KBiNiO3 (P21/m) by the study of doping limits (r2SCAN+rVV10, against HSE06's band edges) → p-type Fermi level limit above Ev 0.47 eV, n-type doping limit (E_CBM − EF) 0.66 eV